Zr3Ta2C5 in R-3m
functional: r2SCAN
pressure dependence ∂νi/∂P of the highest-frequency vibration: 3.0 cm-1/GPa
−d ln ω_max/d ln V: 1.23
minimum phonon Gruneisen parameter with a low-frequency cutoff of 50 cm-1: 1.23
K: 272 GPa

zinc-blende beryllium selenide
functional: r2SCAN
pressure dependence ∂νi/∂P of the highest-frequency vibration: 9.0 cm-1/GPa
−d ln ω_max/d ln V: 1.45
minimum phonon Gruneisen parameter with a low-frequency cutoff of 50 cm-1: 1.45
K: 80 GPa
observed: bulk modulus = 92 GPa (zincblende)

GaAlSb2 in I-42d
functional: r2SCAN+rVV10
pressure dependence ∂νi/∂P of the highest-frequency vibration: 7.0 cm-1/GPa
−d ln ω_max/d ln V: 1.23
minimum phonon Gruneisen parameter with a low-frequency cutoff of 50 cm-1: -1.8
K: 57 GPa

MgCdSi2P4 in I-4
functional: r2SCAN
pressure dependence ∂νi/∂P of the highest-frequency vibration: 8.0 cm-1/GPa
−d ln ω_max/d ln V: 1.35
minimum phonon Gruneisen parameter with a low-frequency cutoff of 50 cm-1: -0.9
K: 81 GPa